Computed values

SevenNet-l3i5 (machine-learned potential) run on tetragonal Pb2TeS (P4/mmm, #123) (remark: doubtful: the cell and its end members may not have kept one structure) finished: formation energy referenced to the Fm-3m phases of PbTe and PbS = 80.33 meV/atom